Computed values

- MgTiPdIn (space group P4mm): PBEsol DOS near EF (about ±0.4 eV) 0.793 states/eV per atom
- IrRh2Zn (space group I-4m2), neutral V_Rh center (site 2 of 2), 32-atom cell: PBEsol DOS near EF (about ±0.4 eV) 0.911 states/eV per atom
- Ca2Rh3AlSi4 (space group P-4m2), neutral V_Rh center (5-fold site), 30-atom cell: r²SCAN DOS near EF (about ±0.4 eV) 0.438 states/eV per atom
- C15 TaV2, Sb_V center, 1 in 16: HSE06 DOS near EF (about ±0.4 eV) 0.540 states/eV per atom